Computed values

Mg₃₈HgS₃₉ [P4, tetragonal] by DFT-r2SCAN → shear modulus of elasticity 50 GPa, Young's modulus 123 GPa
PdGaSn [F4̄3m, cubic], (100) facet by DFT-PBEsol → surface energy 1.02 J m-2
Zr₂VSi₂ [P4/mbm, tetragonal] by DFT-r2SCAN → mean atomic volume 17.1 Å³ per atom
MgIr5PtZnGa4 [Imm2], (010) surface by DFT-r2SCAN → r²SCAN adsorption energy E_ads of molecularly adsorbed H₂O -0.75 eV
ThUPt₂ [Pmmn, orthorhombic] by DFT-r2SCAN → calculated band-gap energy 0.00 eV
Ag₁₁CuV₁₂F₇₂ [P2/m, monoclinic] by DFT-HSE06 → calculated energy gap including spin-orbit interaction 0.08 eV
LuBi3O6 [R-3], (10-10) surface by DD-RSH-CAM, as a correction to r2SCAN (remark: a learned potential puts a cut that couldn't be used 0.12 J/m² lower) → E_vac − E_VBM (DD-RSH-CAM) 5.99 eV, electron affinity χ calculated with DD-RSH-CAM 1.65 eV
Zn₅SCl₄ [I4₁/a, tetragonal] by DFT-r2SCAN → ΔH_f -0.82 eV/atom
ZnIn₃V₄O₁₆ [P2/m, monoclinic] by r2SCAN+U → largest local moment 0.10 μB, saturation magnetization 0.04 T, magnitude of the spin polarization at the Fermi level 95 %
spinel magnesium orthosilicate, Agᵢ defect by the study of a defect (r2SCAN, against HSE06's band edges) → defect formation energy for a midgap Fermi level, minimized over the allowed atomic chemical potentials 8.46 eV, mid-gap formation enthalpy ΔH_f of the Ag interstitial (Δμ_Ag = 0 relative to the element) 8.46 eV
chalcopyrite AuInTe₂, compare: mixture by DFT-PBEsol → E_g (PBEsol) 0.00 eV
Y₃NiSb₃ [P4/nmm, tetragonal], elements: metals by DFT-r2SCAN → ΔE for the lowest-energy site swap of two unlike atoms 5.39 eV